{"formula": "α-cristobalite SiO2(101) with 4.9 single silanols per nm²", "case": "ordered monolayer of the silanetriol C11H26O3Si (O-H* + R-Si(OH)3 → O-Si(OH)2R* + H2O, R = undecyl), 2.45 molecules per nm², 1 per cell", "xc": "rev-vdW-DF2", "remark": "the silanes aren't cross-linked", "count of tail torsion angles in the gauche state [per cell]": 1, "mean count of surface attachment bonds [per molecule]": 1, "d(Si_mol–O_surf) [Å]": 1.66}
{"formula": "InGaZnO4 (amorphous, quench rate = 270 K/ps)", "case": "In atom (neighbours O at 2.02, 2.03, 2.08, 2.29 and 2.44 Å; nearest metal In at 3.17 Å; 4.91 Å from the defect) at an O vacancy (charge +1; the missing O was bonded to 2 In, 1 Ga and 1 Zn; nearest metals In at 1.9 Å, Zn at 2.3 Å, In at 2.8 Å, Ga at 3.3 Å and Ga at 3.4 Å)", "xc": "LAK on r2SCAN geometries", "remark": "a learned potential made the glass; it may ionize in a larger cell; this form is never the stable one in HSE06", "atomic s spin population ρ_s in the PAW sphere [electrons]": 0.004, "on-site p spin magnetisation within the PAW radius [electrons]": 0.001, "d component of the site-projected spin magnetisation (PAW sphere) [electrons]": 0.000}